C-type O3Y2, Cl replacing O, charge 0, spin 1/2, about C1 symmetry, nucleus: Y with 6 O at 2.23 to 2.37 Å, 3.54 Å from the atom with the most spin by DD-PBE0 on HSE06 geometries (remark: hardly checked against measurements for such a metal; the orbital term is left out, and may be large; the isotropic part lacks core polarization) => ⁸⁹Y Fermi contact coupling a_iso -25.5 MHz, ⁸⁹Y uniaxial hyperfine constant (A∥ − a_iso)/2 -3.24 MHz